DFT results

Pt2Ni (Immm, no. 71) by r²SCAN → absorption cross section per particle volume (C_abs/V) for a small sphere immersed in water, 400 to 700 nm 14 μm²/μm³, absorption cross section per particle volume (C_abs/V) for a small sphere immersed in water, 700 to 1350 nm 3.0 μm²/μm³
Ir3Ge7 (Im-3m, no. 229) by r²SCAN → absorption cross section per particle volume (C_abs/V) for a small sphere immersed in water, 400 to 700 nm 6.7 μm²/μm³, absorption cross section per particle volume (C_abs/V) for a small sphere immersed in water, 700 to 1350 nm 2.0 μm²/μm³
ordered NbW1.5Mo0.5 (Cmmm, no. 65) by r²SCAN → absorption cross section per particle volume (C_abs/V) for a small sphere immersed in water, 400 to 700 nm 11 μm²/μm³, absorption cross section per particle volume (C_abs/V) for a small sphere immersed in water, 700 to 1350 nm 4.1 μm²/μm³
NiTaAs (Pnma, no. 62) by r²SCAN → absorption cross section per particle volume (C_abs/V) for a small sphere immersed in water, 400 to 700 nm 12 μm²/μm³, absorption cross section per particle volume (C_abs/V) for a small sphere immersed in water, 700 to 1350 nm 5.1 μm²/μm³
Mn6C2N (P-31m, no. 162) by r²SCAN → absorption cross section per particle volume (C_abs/V) for a small sphere immersed in water, 400 to 700 nm 14 μm²/μm³, absorption cross section per particle volume (C_abs/V) for a small sphere immersed in water, 700 to 1350 nm 4.9 μm²/μm³
Y2GeP (Cmcm, no. 63) by r²SCAN → absorption cross section per particle volume (C_abs/V) for a small sphere immersed in water, 400 to 700 nm 12 μm²/μm³, absorption cross section per particle volume (C_abs/V) for a small sphere immersed in water, 700 to 1350 nm 6.6 μm²/μm³
Zn2CuRhSr4 (P-6m2, no. 187) by r²SCAN+rVV10 → absorption cross section per particle volume (C_abs/V) for a small sphere immersed in water, 400 to 700 nm 39 μm²/μm³, absorption cross section per particle volume (C_abs/V) for a small sphere immersed in water, 700 to 1350 nm 8.9 μm²/μm³
Fe6TiGe (P4/mmm, no. 123) by r²SCAN → absorption cross section per particle volume (C_abs/V) for a small sphere immersed in water, 400 to 700 nm 13 μm²/μm³, absorption cross section per particle volume (C_abs/V) for a small sphere immersed in water, 700 to 1350 nm 4.8 μm²/μm³
NbScP (Pnma, no. 62) by r²SCAN → absorption cross section per particle volume (C_abs/V) for a small sphere immersed in water, 400 to 700 nm 13 μm²/μm³, absorption cross section per particle volume (C_abs/V) for a small sphere immersed in water, 700 to 1350 nm 4.3 μm²/μm³
CsIr2As2 (I4/mmm) by r²SCAN → absorption cross section per particle volume (C_abs/V) for a small sphere immersed in water, 400 to 700 nm 12 μm²/μm³, absorption cross section per particle volume (C_abs/V) for a small sphere immersed in water, 700 to 1350 nm 5.4 μm²/μm³
HfAuZn (P-6m2) by r²SCAN → absorption cross section per particle volume (C_abs/V) for a small sphere immersed in water, 400 to 700 nm 16 μm²/μm³, absorption cross section per particle volume (C_abs/V) for a small sphere immersed in water, 700 to 1350 nm 6.2 μm²/μm³
YZn3 (Cmcm) by r²SCAN → absorption cross section per particle volume (C_abs/V) for a small sphere immersed in water, 400 to 700 nm 15 μm²/μm³, absorption cross section per particle volume (C_abs/V) for a small sphere immersed in water, 700 to 1350 nm 5.3 μm²/μm³
Zr6CON (P42nm, no. 102) by r²SCAN → absorption cross section per particle volume (C_abs/V) for a small sphere immersed in water, 400 to 700 nm 16 μm²/μm³, absorption cross section per particle volume (C_abs/V) for a small sphere immersed in water, 700 to 1350 nm 7.3 μm²/μm³
Sb8S3 (R-3m, no. 166) by r²SCAN+rVV10 → absorption cross section per particle volume (C_abs/V) for a small sphere immersed in water, 400 to 700 nm 8.1 μm²/μm³, absorption cross section per particle volume (C_abs/V) for a small sphere immersed in water, 700 to 1350 nm 2.6 μm²/μm³
Ga3Ag2Mg (Pmc21, no. 26) by r²SCAN → absorption cross section per particle volume (C_abs/V) for a small sphere immersed in water, 400 to 700 nm 7.8 μm²/μm³, absorption cross section per particle volume (C_abs/V) for a small sphere immersed in water, 700 to 1350 nm 2.1 μm²/μm³
Al2GaTi (P4/mmm, no. 123) by r²SCAN → absorption cross section per particle volume (C_abs/V) for a small sphere immersed in water, 400 to 700 nm 13 μm²/μm³, absorption cross section per particle volume (C_abs/V) for a small sphere immersed in water, 700 to 1350 nm 7.8 μm²/μm³
Ni3ScC (Pm-3m, no. 221) by r²SCAN → absorption cross section per particle volume (C_abs/V) for a small sphere immersed in water, 400 to 700 nm 13 μm²/μm³, absorption cross section per particle volume (C_abs/V) for a small sphere immersed in water, 700 to 1350 nm 9.1 μm²/μm³
La3Rh7Au2 (R-3m) by r²SCAN → absorption cross section per particle volume (C_abs/V) for a small sphere immersed in water, 400 to 700 nm 14 μm²/μm³, absorption cross section per particle volume (C_abs/V) for a small sphere immersed in water, 700 to 1350 nm 3.5 μm²/μm³
Pt2LaP2 (I4/mmm, no. 139) by r²SCAN → absorption cross section per particle volume (C_abs/V) for a small sphere immersed in water, 400 to 700 nm 13 μm²/μm³, absorption cross section per particle volume (C_abs/V) for a small sphere immersed in water, 700 to 1350 nm 4.9 μm²/μm³
TaTiTe4 (P2/m, no. 10) by r²SCAN+rVV10 → absorption cross section per particle volume (C_abs/V) for a small sphere immersed in water, 400 to 700 nm 14 μm²/μm³, absorption cross section per particle volume (C_abs/V) for a small sphere immersed in water, 700 to 1350 nm 8.8 μm²/μm³
GaMg3Ba (P21/m, no. 11) by r²SCAN → absorption cross section per particle volume (C_abs/V) for a small sphere immersed in water, 400 to 700 nm 14 μm²/μm³, absorption cross section per particle volume (C_abs/V) for a small sphere immersed in water, 700 to 1350 nm 5.2 μm²/μm³
AuPt8Sr3 (R3m, no. 160) by r²SCAN → absorption cross section per particle volume (C_abs/V) for a small sphere immersed in water, 400 to 700 nm 17 μm²/μm³, absorption cross section per particle volume (C_abs/V) for a small sphere immersed in water, 700 to 1350 nm 4.8 μm²/μm³
AuY4Te3 (Cmmm, no. 65) by r²SCAN+rVV10 → absorption cross section per particle volume (C_abs/V) for a small sphere immersed in water, 400 to 700 nm 18 μm²/μm³, absorption cross section per particle volume (C_abs/V) for a small sphere immersed in water, 700 to 1350 nm 12 μm²/μm³
In2Au2Ac (I4/mmm, no. 139) by r²SCAN → absorption cross section per particle volume (C_abs/V) for a small sphere immersed in water, 400 to 700 nm 17 μm²/μm³, absorption cross section per particle volume (C_abs/V) for a small sphere immersed in water, 700 to 1350 nm 6.7 μm²/μm³
Cu15Zn4Ge (P4/mmm) by r²SCAN → absorption cross section per particle volume (C_abs/V) for a small sphere immersed in water, 400 to 700 nm 27 μm²/μm³, absorption cross section per particle volume (C_abs/V) for a small sphere immersed in water, 700 to 1350 nm 1.2 μm²/μm³
Ti6N (P-31m) by r²SCAN → absorption cross section per particle volume (C_abs/V) for a small sphere immersed in water, 400 to 700 nm 14 μm²/μm³, absorption cross section per particle volume (C_abs/V) for a small sphere immersed in water, 700 to 1350 nm 4.1 μm²/μm³
In4Au5Pd2 (P2/m, no. 10) by r²SCAN → absorption cross section per particle volume (C_abs/V) for a small sphere immersed in water, 400 to 700 nm 20 μm²/μm³, absorption cross section per particle volume (C_abs/V) for a small sphere immersed in water, 700 to 1350 nm 2.4 μm²/μm³
MoHf4C3N2 (R-3m, no. 166) by r²SCAN → absorption cross section per particle volume (C_abs/V) for a small sphere immersed in water, 400 to 700 nm 23 μm²/μm³, absorption cross section per particle volume (C_abs/V) for a small sphere immersed in water, 700 to 1350 nm 5.1 μm²/μm³
InMg4Ca5 (P4/mmm, no. 123) by r²SCAN → absorption cross section per particle volume (C_abs/V) for a small sphere immersed in water, 400 to 700 nm 32 μm²/μm³, absorption cross section per particle volume (C_abs/V) for a small sphere immersed in water, 700 to 1350 nm 7.5 μm²/μm³
ZnCuNi3La (P2/m, no. 10) by r²SCAN → absorption cross section per particle volume (C_abs/V) for a small sphere immersed in water, 400 to 700 nm 18 μm²/μm³, absorption cross section per particle volume (C_abs/V) for a small sphere immersed in water, 700 to 1350 nm 4.0 μm²/μm³
Al3PtY (P21/m, no. 11) by r²SCAN → absorption cross section per particle volume (C_abs/V) for a small sphere immersed in water, 400 to 700 nm 16 μm²/μm³, absorption cross section per particle volume (C_abs/V) for a small sphere immersed in water, 700 to 1350 nm 5.7 μm²/μm³
PtRu2Nb (P4/mmm, no. 123) by r²SCAN → absorption cross section per particle volume (C_abs/V) for a small sphere immersed in water, 400 to 700 nm 6.6 μm²/μm³, absorption cross section per particle volume (C_abs/V) for a small sphere immersed in water, 700 to 1350 nm 3.3 μm²/μm³